Calculated properties

At the DFT (PBEsol) level, Ba3SnTi2O9 (space group Cmm2, #35) shows an average electron effective mass of 1.06 mₑ.

At the r2SCAN meta-GGA level, Ru5Cu2Al7 (space group P4/mmm, #123) ((001)-plane biaxial strain: +2.4%) (remark: doubtful: the average over energy may be far from the value at the Fermi level itself, and can even change the other way) shows a near-Fermi-level density of states (DOS, window half-width ≈ 0.4 eV) of 0.442 states/eV per atom.

According to HSE06@PBE, Mg2ZnO3 (space group P-3m1, #164) has a calculated minimum direct band gap of 5.389 eV.

According to DFT (PBE), Hf2CSi (space group R-3m, #166) (remark: doubtful: the k-mesh, or the interpolation on it, may be too coarse) has a near-Fermi-level density of states (DOS, window half-width ≈ 0.2 eV) of 0.362 states/eV per atom and an average Fermi velocity of 5.801 10⁵ m/s.

According to GFN1-xTB (tight binding), moissanite-6H (carborundum) (P63mc starting geometry) has a ΔE (vs. Pmma phase) of -565.4 meV per atom.

At the MACE-MPA-0 (machine-learned potential) level, Sr3HfSnO7 (space group I4mm, #107) ((001)-plane biaxial strain: +2.25%) shows an energy difference ΔE with respect to the unstrained lattice of 11.37 meV per atom and an average in-plane stress (σ_xx + σ_yy)/2 (tensile > 0) of 5.202 GPa.

According to GFN1-xTB (tight binding), ordered Ge0.625Si0.375 (space group P3m1, #156) (+1.2% axial strain in the [1-100] direction) has a frequency of the lowest Γ-point optical mode (negative values denote imaginary frequencies) of 44.72 1/cm.

At the PET-OMAD-S (machine-learned potential) level, Na4TiP2O9 (space group Cmme, #67) (+2% axial strain in the [001] direction) shows a frequency of the lowest Γ-point optical mode (negative values denote imaginary frequencies) of -99.12 1/cm.

At the BLYP level, ZrTiCo2As2 (space group P-4m2, #115) shows a frequency of the lowest Γ-point optical mode (negative values denote imaginary frequencies) of 130.5 1/cm.

According to SevenNet-0+D3(BJ) (machine-learned potential), InAlPAs (space group P3m1, #156) ((0001)-plane biaxial strain: +1%) has an energy difference ΔE with respect to the unstrained lattice of 1.828 meV per atom and an average in-plane stress (σ_xx + σ_yy)/2 (tensile > 0) of 1.205 GPa.

At the LAK level, Ti4FeS8 (space group C2/m, #12) (P = 5 GPa) shows a near-Fermi-level density of states (DOS, window half-width ≈ 0.4 eV) of 0.423 states/eV per atom.

At the DFT (PBEsol) level, TiWC2 (space group R-3m, #166) shows a near-Fermi-level density of states (DOS, window half-width ≈ 0.2 eV) of 0.315 states/eV per atom and an average Fermi velocity of 5.973 10⁵ m/s.

According to PBE+U, Li3Cr3FeO8 (space group P-1, #2) has a lattice parameter a of 5.890 Å, a lattice parameter b of 5.907 Å and a c of 5.958 Å.

According to optB88-vdW, ZrIr3B2 (space group P6/mmm, #191) (remark: doubtful: it includes the strain energy of another functional's geometry) has a formation energy from the elements of -0.6 eV/atom.

According to DFT-LDA, Mo2S2SeTe (space group P3m1) (-1% biaxial strain in the (0001) plane) has a calculated minimum direct band gap of 1.256 eV.

According to rev-vdW-DF2, strontium digallide (space group P6/mmm, #191) (-4.5% axial strain in the [1-100] direction) (remark: without LO-TO splitting) has a highest-frequency Γ mode without LO–TO splitting of 245 1/cm.